First-principles data

NpGa2 (P6/mmm) by HSE06 hybrid DFT => DOS near E_F (about ±0.4 eV) 0.468 states/eV per atom, spin polarization near E_F 20.76 %, maximum site-projected spin moment 3.827 Bohr magnetons
CoZnSn (Amm2) by r2SCAN meta-GGA => DOS near E_F (about ±0.4 eV) 0.588 states/eV per atom
Ir4In3Pb3 (P2/c), superlattice, 2/2 stacking by r2SCAN meta-GGA => DOS near E_F (about ±0.4 eV) 0.429 states/eV per atom
Y2NiRh (Pmmn), superlattice, 2/2 stacking by HSE06 hybrid DFT => DOS near E_F (about ±0.4 eV) 0.386 states/eV per atom